Computed values

Task: estimate the r²SCAN-D4/SMD//B3LYP-D4 result for the Si-O bond-breaking step in wet etching of low-k OSG (modeled by the Si(CH3)(OH)2-OH cluster) by aqueous F⁻ (3 further explicit waters, etchant at 1 mol/L, associative path) (remark: this method missed its lab check; the change with temperature is unreliable).
Answer: decadic logarithm of the Eyring–Polanyi rate per bond in s⁻¹ at 80 °C with etchant at 1 mol dm⁻³ 0.1